Computed values

| crystal | case | method | remark | energy relative to the bulk rutile (P42/mnm) phase and free NH3 at 0 K [meV per cation] | energy of the crystal that it was cut from relative to the bulk rutile (P42/mnm) phase [meV per cation] |
|---|---|---|---|---|---|
| a free-standing (001) film of 6 cation layers cut from brookite (Pbca) TiO2 | indexed on a 9.2 × 5.4 × 5.1 Å cell, with 1 NH3 taken up on each face per 50 Å² cell | r2SCAN on r2SCAN+rVV10 geometries | not checked against measurements; these methods wrongly put other TiO2 phases below rutile | 185.0 | -28.7 |